| crystal | system | method | remark | result |
|---|---|---|---|---|
| Sc-W co-doped Pbcn HfO2 (12.5 cat.% Sc, 6.25 cat.% W) | σ = 0, single SQS configuration, Hf26Sc4W2O64 | DFT (PBEsol) | not checked against measurements | shortest pseudocubic lattice parameter 4.881 Å; intermediate pseudo-cubic cell parameter 5.191 Å; pseudocubic long-axis length 5.716 Å |
| a 5-layer stack of H-MoTe2 in AbA BcB CaC BcB AbA stacking | sites lettered from the bottom, anions in capitals | HSE06 on r2SCAN+rVV10 geometries | not checked against measurements | conduction band minimum at 0.60 of the way along Γ–K relative to the top vacuum level -3.740 eV; CBM weight on layer 1 from the bottom 14 %; CBM weight on layer 2 from the bottom 25 %; CBM weight on layer 3 from the bottom 23 %; CBM weight on layer 4 from the bottom 25 %; CBM weight on layer 5 from the bottom 14 % |